AgSrP₂O₇ (P2₁/c) by DFT (r2SCAN) -> Ag 4d electron count per atom (filled states) 9.4, occupied Ag 4d band centre relative to the VBM -2.75 eV, P 3p electron count per atom (filled states) 1.1, occupied P 3p band centre relative to the VBM -5.68 eV, O 2p electron count per atom (filled states) 5.0, occupied O 2p band centre relative to the VBM -3.35 eV
ScY₂K₃O₆ (C2/m) by DFT (r2SCAN) -> r2SCAN gap without SOC 4.40 eV
K₂SnCl₄·H₂O (Pnma) by DFT (r2SCAN) -> stiffness matrix element C44 8.0 GPa, stiffness matrix element C55 6.4 GPa, stiffness matrix element C66 9.1 GPa
Al₆AgCa₂ (C2/m) by DFT (r2SCAN) -> g(E_F) 0.33 per eV per atom